Compound & Symmetry & System & lab value & Method & E$_{vac}$ − E$_F$ [eV] \\
\hline
Heusler ScPd$_2$Sn (111) & Fm$\bar{3}$m & Sc termination above Pd & - & r2SCAN & 2.84 \\
MoNiP$_2$ (10$\bar{1}$0) & P6$_3$/mmc & P termination above MoNi & - & r2SCAN & 4.99 \\
cubic tetranickel nitride (111) & - & a half layer of N termination above 4 Ni & - & r2SCAN & 5.20 \\
SrAl$_2$Si$_2$ (10$\bar{1}$1) & P$\bar{3}$m1 & Al termination above Si & - & r2SCAN & 3.46 \\
MnPd$_7$P$_2$ (001) & I4/mmm & P termination above 2 Pd & - & r2SCAN & 5.21 \\
YCoGa$_5$ (001) & P4/mmm & YGa termination above 2 Ga & - & r2SCAN & 3.38 \\
YRu$_3$B$_2$ (0001) & P6/mmm & 3 Ru termination above YB$_2$ & - & r2SCAN & 4.29 \\
In$_2$Te (10$\bar{1}$0) & P$\bar{3}$m1 & In termination above Te & - & r²SCAN+rVV10 & 3.89 \\
NiIr & I41/amd & (112) surface, ending in NiIr over NiIr & - & r2SCAN & 5.32 \\
GdSi & Pnma & (100) surface, ending in Gd over Si & - & r2SCAN & 2.60 \\
Sc$_2$ZrO (110) & Cmmm & a half layer of Zr termination above Sc & - & r2SCAN & 3.52 \\
ScTa$_4$B$_6$ (010) & Cmmm & B termination above Ta, Ta, B and B & - & r2SCAN & 4.89 \\
Au$_2$AgAl (100) & P4/mmm & a half layer of Au termination above AgAl & - & r2SCAN & 4.67 \\
C14 TaCr$_2$ (10$\bar{1}$0) & - & a half layer of Cr termination above 2 Cr and Ta$_2$Cr & - & r2SCAN & 4.12 \\
Ti3O & P-31c & (0001) surface, ending in half a plane of O over 3 Ti & - & r2SCAN & 4.03 \\
Zr$_5$Ga (001) & Cmmm & 3 Zr termination above Zr$_2$Ga & - & r2SCAN & 3.96 \\
MgHf$_2$In$_3$ (110) & Cmmm & a half layer of In termination above In and Hf & - & r2SCAN & 4.30 \\
YCo$_3$ (01$\bar{1}$2) & R$\bar{3}$m & 3 Co termination above Y & - & r2SCAN & 3.46 \\
YbBCO (Ba$_2$YbCu$_3$O$_7$) & - & (011) facet, O termination above O and YbCu & - & r2SCAN & 5.51 \\
Y$_4$AuAl$_{12}$ (100) & Im$\bar{3}$m & a half layer of Al termination above Y$_4$Al$_2$ & - & r2SCAN & 3.29 \\
GaSi$_{64}$ (100) & P$\bar{4}$3m & 8 Si termination above GaSi$_8$ & - & r2SCAN & 4.80 \\
Ta$_3$MnRu$_4$ (010) & Pmmm & Ta$_2$Ru$_2$ termination above TaMnRu$_2$ & - & r2SCAN & 4.79 \\
Sr$_2$Pt$_4$Al$_3$Sn (001) & P$\bar{4}$m2 & Sr termination above Pt & - & r2SCAN & 2.02 \\
Ni3Si & Pm-3m & (110) surface, ending in NiSi over 2 Ni & - & r2SCAN & 4.62 \\
skutterudite cobalt triphosphide (110) & - & 2 P termination above Co$_2$P$_2$ & - & r2SCAN & 5.24 \\
A15 elemental chromium (110) & - & a half layer of Cr termination above Cr & Cr (Im-3m): work function = 4.6 eV (clean surface) & r2SCAN & 3.95 \\
low-temperature covellite (copper(II) sulphide) & - & (001) facet, CuS termination above Cu & - & r2SCAN & 5.62 \\
SrCu$_2$Ga (0001) & R$\bar{3}$m & Sr termination above Cu & - & r2SCAN & 3.05 \\
CuZr$_2$S$_4$ (111) & Fd$\bar{3}$m & Zr termination above Cu & - & r2SCAN & 2.64 \\
ScAl3 & R-3m & (10-11) surface, ending in Sc over Al & - & r2SCAN & 3.98 \\
Ca$_5$Si$_3$ (101) & I4/mcm & a half layer of Ca termination above Ca and Si & - & r2SCAN & 2.98 \\
NiAs-type aluminum monophosphide (10$\bar{1}$0) & - & P termination above 2 Al & - & r2SCAN & 5.92 \\